DFT results

| compound | space group | system | functional | remark | result |
|---|---|---|---|---|---|
| Zr-Co compound Zr$_2$Co | I4/mmm | cell parameters taken from Ti$_2$Co | N12 | - | electronic DOS in a window of about ±0.2 eV centered on the Fermi energy 0.872 states/eV per atom; ⟨v$_F$⟩ 3.808 10⁵ m/s |
| BaSrCa$_2$P$_2$O | I4mm | +1% [001] uniaxial strain | MACE-MPA-0 (machine-learned potential) | - | lowest optical phonon frequency at Γ (imaginary shown as negative) 74.97 cm⁻¹ |
| La$_2$LiCuSi$_2$ (lanthanum lithium copper silicide) | P$\bar{6}$m2 | - | MACE-MPA-0 (machine-learned potential) | - | ΔH$_f$ -0.56 eV per atom |
| TaSiC2 | R3m | - | hybrid DFT (HSE06) | - | electronic DOS in a window of about ±0.2 eV centered on the Fermi energy 0.286 states/eV per atom; ⟨v$_F$⟩ 4.612 10⁵ m/s |
| K3YLu2Te6 | C2/m | - | LDA (VWN) | - | calculated band-gap energy 1.22 eV |
| YTi2Rh3 | P4/mmm | - | DFT (PBEsol) | - | cell volume per atom 16.1 A^3/atom |
| Au$_2$Ga$_2$P$_2$SbAs | P2 | - | hybrid DFT (HSE06) | - | lowest optical phonon frequency at Γ (imaginary shown as negative) 42.65 cm⁻¹ |
| CdZn5O6 | C222 | on the lattice of MgZn5O6 | r2SCAN+D3(BJ)-ATM | - | calculated direct gap E$_g$,dir 0.868 eV |
| Zr2Ir | I4/mcm | - | DFT (r2SCAN) | - | ΔH$_f$ -0.74 eV per atom |
| Sn3Si6C | Imm2 | +1% biaxial strain in the (001) plane | rev-vdW-DF2 | - | cell volume per atom 22.6 A^3/atom |
| Na$_5$CuO$_2$Te | P4/mmm | - | DFT (PBEsol) | - | hole eff. mass (directional harmonic avg.) 1.189 m_0; arithmetic mean of the Voigt and Reuss shear moduli 15.90 GPa; Hill Young's modulus E$_H$ 41.33 GPa; C11 62.71 GPa; C12 12.41 GPa |
| AlBAs$_2$ | R3m | - | DFT (PBEsol) | without LO-TO splitting | highest phonon wavenumber at q = 0 (without LO–TO splitting) 656 cm⁻¹ |